compound & space group & case & method & remark & result \\
\hline
tetragonal ScInAlN$_3$ & I4mm & - & GGA-PBE & - & orientationally averaged effective hole mass (harmonic average) 0.716 m₀ \\
rhombohedral LaRbS2 & R-3m & uniaxial ε_[0001] = +1.6%, ε_⊥ = 0 & GGA-PBEsol & - & orientationally averaged effective hole mass (harmonic average) 0.760 m₀; strain energy 1.316 meV atom⁻¹; uniaxial tensile stress (negative in compression) 0.951 GPa \\
orthorhombic GaAl$_4$As$_5$ & Imm2 & - & GGA-PBE & - & orientationally averaged effective hole mass (harmonic average) 0.191 m₀ \\
monoclinic Pb$_3$Zr$_2$SnO$_9$ & Pm & - & GGA-PBEsol & doubtful: it relaxed to a cell whose proportions differ from the given one's by over 8% & orientationally averaged effective hole mass (harmonic average) 0.790 m₀ \\